Simulation summary

hybrid DFT (HSE06) run on SrRhGeSi₂ in I4mm, tetragonal finished: bulk modulus B = 102 GPa
TM run on Sc₃GaN₄ in C2/m, monoclinic finished: mean atomic volume = 11 Å³/atom
DFT (PBEsol) run on Rh₂NiIn₄ in I4/mmm, tetragonal finished: bulk modulus B = 134 GPa
vdW-DF3-opt1 run on Pt5Ge in C2/m finished: D(E) averaged from about 0.2 eV below to about 0.2 eV above EF = 0.895 states/eV per atom
DFT (r2SCAN) run on LiNa₂SbSeS₃ in Cm, monoclinic finished: mean atomic volume = 24 Å³/atom
DFT (r2SCAN) run on YScSn₂ in Pm, monoclinic finished: theoretical band gap = 0.0 eV
DFT (r2SCAN) run on Ti₂HfCN₂ in Imm2, orthorhombic, constrained to the Ti₂NbCN₂ lattice finished: electron-phonon mass enhancement parameter λ = 0.516, electronic mean free path at T = 300 K = 6.019 nm
SevenNet-0 (machine-learned potential) run on Ca₄PSbO in I4mm, tetragonal finished: mean atomic volume = 24 Å³/atom
DFT (PBEsol) run on Sc₄Au₆CuAg in I4mm, tetragonal finished: bulk modulus B = 131 GPa
DFT (PBEsol) run on CuIn₃P₂Se₂ in P4̄m2, tetragonal finished: heat of formation = -0.3 eV/atom
DFT (PBEsol) run on Sb2Ga3BP6 in Pmm2 finished: lowest optical phonon frequency at Γ (imaginary shown as negative) = -39.22 cm-1
hybrid DFT (HSE06) run on SrAl₂S₂Se₂ in Cccm, orthorhombic, constrained to the SrGa₂S₂Se₂ lattice finished: theoretical direct gap Eg,dir = 4.318 eV
DFT (r2SCAN) run on Al₃BN₂P₂ in P4̄m2, tetragonal finished: C33 = 228.6 GPa, C44 = 136.9 GPa, Voigt-Reuss-Hill Poisson ratio ν_VRH = 0.228, empirically estimated Vickers hardness = 15.79 GPa, longitudinal wave speed cL in a polycrystal = 10.05 km/s, polycrystalline shear wave velocity = 5.966 km/s
hybrid DFT (HSE06) run on Cu2HgSnS2TeSe in Cm (remark: doubtful) finished: theoretical band gap = 0.5 eV
rVV10 run on Pb₇Se₂Te₅ in C2/m, monoclinic (remark: doubtful) finished: reciprocal of the direction-averaged inverse hole effective mass = 0.111 m_0
evGW0@r2SCAN run on Rb2NaInCl4 in P2/m finished: theoretical band gap = 5.4 eV